1. Ru(0001), with a quarter layer of O in hcp hollows (2×2), C atom (bonded to 3 C) of intact adsorbed Pt(MeCp)Me3, coverage 0.99 per nm²: PBEsol ΔSCF on r2SCAN+rVV10 geometries (remark: its lab check passed, but had no case like this; partly dissociated, with a bond stretched by over 18%) binding energy Eb of the carbon 1s level with respect to the Fermi energy after calibration to one experimental line 283.79 eV
2. amorphous SiO₂ surface with OH at an areal density of 4.1 nm⁻², C atom (in a molecule with no bond to the surface; bonded to 3 H and N; one of 8 alike) of intact adsorbed Mo(NMe2)4, surface concentration Γ = 0.69 nm⁻²: PBEsol ΔSCF on r2SCAN+rVV10 geometries (remark: its lab check passed, but had no case like this; one small patch, and a learned potential made the glass; the surface is metastable, as it has a lower form; at best metastable, as a reacted form is lower) EB(C 1s) (adsorbate-free surface E_vac = 0, calibrated to one experimental line) 290.78 eV
3. clean TiN(100) surface, C atom (bonded to 3 H and C) of intact adsorbed butanal, surface concentration Γ = 0.86 nm⁻²: RPBE ΔSCF on r2SCAN+rVV10 geometries (remark: its lab check passed, but had no case like this; the hole is probably overscreened in this small cell; a charge-transfer final state, so the main line may lie higher) binding energy Eb of the carbon 1s level with respect to the Fermi energy after calibration to one experimental line 285.96 eV
4. Ir(111) (clean surface), C atom (bonded to 3 H and Ga; C-Ga 2.00 Å) of intact adsorbed GaMe3, surface concentration Γ = 0.98 nm⁻²: r2SCAN ΔSCF on r2SCAN+rVV10 geometries (remark: its lab check passed, but had no case like this; at best metastable, as a reacted form is lower) binding energy Eb of the carbon 1s level with respect to the Fermi energy after calibration to one experimental line 283.15 eV
5. hydroxylated α-Al₂O₃(0001) termination with 15.3 μ-OH/nm², C atom (in C8H8O2Ru; bonded to H, 2 C and Ru; C-C 1.43 to 1.52 Å, C-Ru 2.25 Å; one of 2 alike) of the adsorbed product of the step Ru(chd)(CO)3 → Ru(chd)(CO)2* + CO (chd = 1,3-cyclohexadiene), surface concentration Γ = 0.73 nm⁻²: r2SCAN ΔSCF on r2SCAN+rVV10 geometries (remark: its lab check passed, but had no case like this; the product may have lower forms) EB(C 1s) (adsorbate-free surface E_vac = 0, calibrated to one experimental line) 288.51 eV
6. p(2×1)-O/Mo(110) (0.5 ML, threefold hollow), C atom (bonded to 3 H and N; one of 4 alike) of intact adsorbed SiMe2(NMe2)2, surface concentration Γ = 0.89 nm⁻²: PBEsol ΔSCF on r2SCAN+rVV10 geometries (remark: its lab check passed, but had no case like this) binding energy Eb of the carbon 1s level with respect to the Fermi energy after calibration to one experimental line 285.26 eV
7. a-Si₃N₄ surface at coverages of 4.3 nm⁻² for NH₂ and 4.3 nm⁻² for NH, C atom (in C6H10; bonded to 2 C, and to N of the surface) of reacted 3-hexyne (inserted into a surface Si-N bond), surface concentration Γ = 0.86 nm⁻²: PBEsol ΔSCF on r2SCAN+rVV10 geometries (remark: its lab check passed, but had no case like this; one small patch, and a learned potential made the glass; the surface is metastable, as it has a lower form; other products may be lower) EB(C 1s) (adsorbate-free surface E_vac = 0, calibrated to one experimental line) 289.23 eV
8. clean a-InGaZnO₄ slab, C atom (bonded to 3 H and N; one of 4 alike) of intact adsorbed SiMe2(NMe2)2, surface concentration Γ = 0.86 nm⁻²: PBEsol ΔSCF on r2SCAN+rVV10 geometries (remark: its lab check passed, but had no case like this; one small patch, and a learned potential made the glass) EB(C 1s) (adsorbate-free surface E_vac = 0, calibrated to one experimental line) 291.80 eV
9. bare C54-TiSi2(001), C atom (bonded to 3 H and Ga, and to Ti of the surface; one of 2 alike) of intact adsorbed GaMe3, coverage 0.64 per nm²: RPBE ΔSCF on r2SCAN+rVV10 geometries (remark: its lab check passed, but had no case like this; the thin slab distorts; the surface is metastable, as it has a lower form; at best metastable, as a reacted form is lower) binding energy Eb of the carbon 1s level with respect to the Fermi energy after calibration to one experimental line 284.01 eV
10. (1̄11)-oriented monoclinic HfO₂ after surface hydroxylation (2.3 × 10¹⁴ terminal and 2.3 × 10¹⁴ bridging OH groups/cm²), C atom (bonded to 2 H and 2 C) of intact adsorbed EtCOOH, surface concentration Γ = 0.76 nm⁻²: r2SCAN ΔSCF on r2SCAN+rVV10 geometries (remark: its lab check passed, but had no case like this; at best metastable, as a reacted form is lower) EB(C 1s) (adsorbate-free surface E_vac = 0, calibrated to one experimental line) 290.79 eV
11. Si(100)-(2×1):H with H–Si–Si–H dimers, C atom (in C4H9O; bonded to 3 H and C) of reacted butanal (turned into C4H9O (with H from the slab, on Si)), surface concentration Γ = 0.85 nm⁻²: PBEsol ΔSCF on r2SCAN+rVV10 geometries (remark: other products may be lower) EB(C 1s) (adsorbate-free surface E_vac = 0, calibrated to one experimental line) 289.46 eV
12. clean RuAl(110) surface, C atom (bonded to 3 H and C) of intact adsorbed Pt(MeCp)Me3, surface concentration Γ = 1.00 nm⁻²: r2SCAN ΔSCF on r2SCAN+rVV10 geometries (remark: its lab check passed, but had no case like this; partly dissociated, with a bond stretched by over 18%; at best metastable, as a reacted form is lower) binding energy Eb of the carbon 1s level with respect to the Fermi energy after calibration to one experimental line 284.71 eV
13. gaseous isopropoxodimethylindium (InMe2(OiPr)), C atom (bonded to 3 H and C; one of 2 alike), free gas-phase molecule: RPBE ΔSCF on r2SCAN+rVV10 geometries (remark: its lab check passed, but lacked some of these elements) binding energy Eb of the carbon 1s level with respect to the vacuum level on a scale anchored to one measured peak 289.85 eV, EB(C 1s) − EB(C 1s of C bonded to 4 H in gas-phase CH₄) -0.99 eV
14. uncovered (111) face of CoSi₂ with a terminal silicon–cobalt–silicon trilayer, C atom (bonded to H, 2 C and Hf; one of 5 alike) of intact adsorbed HfCp(NMe2)3, surface concentration Γ = 0.91 nm⁻²: r2SCAN ΔSCF on r2SCAN+rVV10 geometries (remark: its lab check passed, but had no case like this; the hole is probably overscreened in this small cell; a charge-transfer final state, so the main line may lie higher) binding energy Eb of the carbon 1s level with respect to the Fermi energy after calibration to one experimental line 285.19 eV
15. gaseous triethoxoaluminium (Al(OEt)3), C atom (bonded to 2 H, O and C; one of 3 alike), free gas-phase molecule: r2SCAN ΔSCF on r2SCAN+rVV10 geometries (remark: its lab check passed, but lacked some of these elements) binding energy Eb of the carbon 1s level with respect to the vacuum level on a scale anchored to one measured peak 292.03 eV, EB(C 1s) − EB(C 1s of C bonded to 4 H in gas-phase CH₄) 1.19 eV, initial-state contribution to the carbon 1s chemical shift from carbon with 4 bonded hydrogen neighbours in CH₄ vapour 1.81 eV, final-state term of ΔBE(C 1s) vs. gas-phase CH₄ (reference C bonded to 4 H) -0.62 eV
16. OH/H-terminated Si₀.₅Ge₀.₅(100) (OH on Si and H on Ge of each dimer, alternating sides along the row), C atom (in C2H4O2; bonded to 3 H and C) of reacted acetic acid (inserted into a surface Ge-Si bond), surface concentration Γ = 0.82 nm⁻²: PBEsol ΔSCF on r2SCAN+rVV10 geometries (remark: one random arrangement of the alloy; other products may be lower) EB(C 1s) (adsorbate-free surface E_vac = 0, calibrated to one experimental line) 289.38 eV